Q: What does rev-vdW-DF2 give for an isolated sheet of GeSb2Se4 (two monolayers in the same orientation, selenium above antimony) (remark: doubtful)?
A: The work function is 4.7 eV.

Task: estimate the r2SCAN+D3(BJ) result for an isolated sheet of SnSeTe (two monolayers in the same orientation, tellurium above tin) (remark: doubtful).
Answer: work function 5.5 eV